Simulation summary

Within OFR2, cubic ordered AlSb0.25As0.75 (space group No. 221) is found to have an E_f of -0.14 eV per atom.
Within GGA-PBEsol, hexagonal ZnZr3 (space group No. 194) is found to have an E_f of -0.11 eV per atom.
Within RPA@r2SCAN, monoclinic NaTlSe2S (space group No. 8) is found to have an E_f of -0.54 eV per atom.
Within RPA@r2SCAN, rhombohedral NaYBi2O6 (space group No. 146) is found to have an E_f of -1.90 eV per atom.